Simulation summary

Formula  Space group  System  Method  Remark  Result  measured
Ga3AlAs4  Cm  +4.5% uniaxial strain along [001], other dimensions held  HSE06@PBE  -  computed band-gap energy 1.0 eV  Ga0.75Al0.25As (alloy, F-43m): band gap = 1.81 eV (film, 300 K, direct, reflectivity)
PbHgI₄  R-3m, #166  -  PBE+D3(BJ)  -  E_f -0.7 eV/atom  -
PtPd₂GaAl₂  Cmmm, #65  -  PET-OMat-S (machine-learned potential)  -  E_f -0.8 eV/atom  -
ZnNiSi₂O₆  C2/c, #15  -  PBE  doubtful  electron band mass 3.93 m₀  -